Computed values

* polar orthorhombic (Pca21) HfO2, (111) film, +3% biaxial strain, homogeneous switching with exchange of the polar and spacer layers: r2SCAN meta-GGA (remark: not checked against measurements) switching barrier 23.3 meV per formula unit, spontaneous polarization (half the charge switched along c) 41.3 μC/cm²
* polar Pca2₁ phase of Hf0.5Zr0.5O2 with 25 cat.% Ti, cell relaxed to zero stress, single Hf12Zr12Ti8O64 SQS, all units switched together via the tetragonal structure: DFT-LDA (remark: not checked against measurements; the tetragonal structure is no minimum here, so the path may pass by others) switching barrier 50.3 meV per formula unit, energy of the reversed state relative to the start, with the dopants left in place -7.4 meV per formula unit, spontaneous polarization (half the charge switched along c) 58.7 μC/cm²
* wurtzite AlN with Zr on 6.25% of the cation sites and compensating vacancies on 2.08% of the cation sites, stress-free, one quasi-random Al44Zr3N48 cell, uniform polarization reversal through the layered hexagonal structure: DFT-LDA (remark: not checked against measurements) switching barrier 129.6 meV per formula unit, energy of the reversed state relative to the start, with the dopants left in place 0.1 meV per formula unit, spontaneous polarization (half the charge switched along c) 125.9 μC/cm²
* Hf0.5Zr0.5O2 (polar orthorhombic, No. 29) doped with V on 12.5% of cation sites and N on 6.25% of anion sites, zero external stress, single Hf14Zr14V4O60N4 SQS cell, lowest-lying free (unconstrained) switching path found, 32-f.u. cell: r2SCAN meta-GGA (remark: not checked against measurements) switching barrier 47.3 meV per formula unit
* Pca21-phase ZrO2 doped with 3.12% La and 3.12% Gd (cation-site basis) and containing 1.56% compensating O vacancies (O-site basis), stress-free, one Zr30LaGdO63 SQS, homogeneous ferroelectric reversal, oxygen shifting across the cation planes via the Pbcm phase: DFT-LDA (remark: not checked against measurements) switching barrier 123.5 meV per formula unit, energy of the reversed state relative to the start, with the dopants left in place -3.1 meV per formula unit, spontaneous polarization (half the charge switched along c) 65.3 μC/cm²
* Ce-doped Pca21 HfO2, 12.5% of cation sites, with (100)-layered dopants occupying adjacent cation planes in sequence, mechanically free Hf28Ce4O64 cell, single-domain switching by way of Pbcm, oxygen traversing the cation layers: r2SCAN meta-GGA (remark: not checked against measurements) switching barrier 169.7 meV per formula unit, energy of the reversed state relative to the start, with the dopants left in place 0.0 meV per formula unit, spontaneous polarization (half the charge switched along c) 70.3 μC/cm²
* polar Pca2₁ phase of HfO2 with 6.25 cat.% Ti, (111) film, +1% biaxial strain, one Hf30Ti2O64 SQS, lowest-barrier unconstrained switching path found, 32 f.u.: r2SCAN meta-GGA (remark: not checked against measurements) switching barrier 32.8 meV per formula unit
* orthorhombic (oIII, Pca2_1) HfO2 with 1.56% of its oxygen sites left vacant without charge compensation, (111) film at 0% biaxial strain, Hf32O63 cell, uniform polarization reversal with oxygen crossing the cation planes, through Pbcm: HSE06 on r²SCAN+rVV10 geometries (remark: not checked against measurements) switching barrier 192.9 meV per formula unit